First-principles data

Compound & Symmetry & Case & Method & Calculated band gap [eV] \\
\hline
RuPtNi$_{3}$Al$_{5}$(110) surface & P4mm & 4.2 Å thick & HSE12 & 0.0 \\
LaTi$_{2}$Ga$_{4}$(100) surface & I4/mmm & 13.7 Å thick & r2SCAN+SOC & 0.0 \\